r²SCAN+rVV10 run on amorphous SiO2 with 4.1 OH per nm², gain peak (mostly the C-H stretch of CH2 bonded to C and N; the lower in wavenumber of 2 such) in the infrared difference spectrum (after less before, reacting groups only, field normal to the surface, 20 cm-1 line width) of the step O-H* + SiMe3(NC4H8) → O-SiMe2(NC4H8)* + CH4, 1.5 nm² cell (remark: such values missed their lab check in r2SCAN+rVV10; one small patch, and a learned potential made the glass; the product may have lower forms) finished: ω_harm = 2979 1/cm